Calculated properties

According to hybrid DFT (HSE06), orthorhombic SrCa3Rh2Ag2N2 (Fmmm, #69) has an electronic DOS in a window of about ±0.4 eV centered on the Fermi energy of 0.331 states/eV per atom, a G_Hill of 39.89 GPa, a VRH Young's modulus of 101.5 GPa, a ΔE_mix vs. P4/mmm Ca2RhAgN and P4/mmm Sr2RhAgN of 11.75 meV/atom, a ν_VRH of 0.272 and a longitudinal acoustic velocity (polycrystalline average) of 4.850 km s⁻¹.
At the DFT (r2SCAN) level, the (11-20) face of hexagonal La2Cu2GeSn (P-6m2, #187) (thickness t = 6.6 Å) shows a calculated bandgap energy of 0.00 eV.
According to DFT (LDA), neutral V_{As} in monoclinic NaSeAsS (Cc, #9) (simulation box of 32 atoms) has a cell spin magnetic moment of 1 Bohr magnetons and a highest spin magnetic moment among all atomic sites of 0.354 Bohr magnetons.
At the DFT-PBEsol level, tetragonal RbMgAgTe2 (I-4m2, #119) shows a calculated minimum direct band gap of 1.510 eV.